Within DFT-r2SCAN, SrCa2Ge4 in Immm, No. 71 is found to have an absorption of a small sphere in water (400 to 700 nm) of 9.6 μm²/μm³ and an absorption of a small sphere in water (700 to 1350 nm) of 12 μm²/μm³.

Ba2CuAu3Al4 in P-4m2, No. 115 was studied in DFT-r2SCAN, where its mean Bader charge (Ba) equals 1.25 e, its mean Bader charge (Cu) equals -0.87 e, its mean Bader charge (Au) equals -2.27 e and its mean Bader charge (Al) equals 1.29 e.

Within DFT-r2SCAN, CaBi2HfO6 in R3, No. 146 is found to have a distance to the next valence band of 0.02 eV.

Y2Pt3GaAl4 in P-4m2 was studied in DFT-r2SCAN, where its permittivity at 633 nm (ε1) equals -10 and its permittivity at 633 nm (ε2) equals 14.